Crystal & Symmetry & System & Method & Remark & Result \\
\hline
Co3Al2Se6 & R3, no. 146 & - & MACE-MPA-0 (machine-learned potential) & - & stiffness matrix element C44 13.34 GPa; νH 0.329; longitudinal sound velocity vl (polycrystalline) 3.820 km s⁻¹; transverse elastic wave velocity in the polycrystal 1.928 km s⁻¹; Debye temperature from elastic constants 229.1 K \\
CsAgBr2F & I4/mmm, no. 139 & - & r²SCAN & - & volume 28 Å^3/atom \\
Nb2Co3NiSi4 & P-4m2, no. 115 & - & r²SCAN & - & mean density of states in a window of roughly ±0.2 eV centred on EF 0.376 states/eV per atom; spin polarisation of the electronic states near the Fermi level -16.28 %; maximum local spin moment 0.764 μ_B \\
LaMn2Sn2 & I4/mmm, no. 139 & - & HISS & - & mean density of states in a window of roughly ±0.2 eV centred on EF 0.433 states/eV per atom; maximum local spin moment 4.206 μ_B \\
Pb3SnSe3Te & Amm2 & -2% biaxial strain in the (001) plane & r²SCAN & - & 589 nm reflectivity 57.52 %; n at 589 nm 5.886; k at 589 nm 2.829; n at 193 nm 0.915; k at 193 nm 1.411 \\
Zr6C2O & P4_2/mnm, no. 136 & - & r2SCAN+rVV10 & - & heat of formation -1.2 eV atom⁻¹ \\
HfZr3SnO10 & R3m, no. 160 & - & GGA-PBEsol & - & directionally averaged hole effective mass (harmonic mean) 0.865 m_0 \\
Pt5Sn2 & P4/mmm, no. 123 & - & optB86b-vdW & - & heat of formation -0.3 eV atom⁻¹ \\
Ca6In2O & Fm-3m & +2% biaxial strain in the (110) plane & r²SCAN & - & calculated bandgap 0.0 eV \\
rhodium(IV) oxide & R-3m, no. 166 & - & r2SCAN+D3(BJ) & - & volume 11 Å^3/atom \\
In5P4Sb & I-4m2 & +0.75% uniaxial strain along [001] & r²SCAN & - & strain energy 0.273 meV atom⁻¹; tension-positive uniaxial stress 0.410 GPa \\
RbIn2TiCl6 & R3, no. 146 & under biaxial strain of -1.5% in the (0001) plane & HSE & doubtful: the run may have ended in a false, metastable or unconverged electronic or spin state & calculated bandgap 0.0 eV \\
Mg2ZnO3 & I4/mmm & +1% biaxial strain in the (100) plane & DFT-LDA & - & volume 9 Å^3/atom \\
CaRh2S6 & P-31m & - & GGA-PBEsol & - & lowest ω_opt(Γ) (< 0 if imaginary) -104.5 cm-1 \\
Sc2SiSe & R-3m & +3% uniaxial strain along [11-20], other dimensions held & MS-PBEl & - & mean density of states in a window of roughly ±0.2 eV centred on EF 0.182 states/eV per atom; average band velocity magnitude at EF 5.311 10⁵ m/s \\
BiSF & P6_3mc, no. 186 & - & DFT-LDA & - & calculated minimum direct energy gap 1.800 eV \\